Simulation summary

Compound, Symmetry, Method, Remark, YB₂–LaB₂ mixing energy (P6/mmm endmembers as reference) [meV per atom]
Y₂LaB₆, R3̄m, LDA (VWN), doubtful: it includes the strain energy of another functional's geometry, 52.19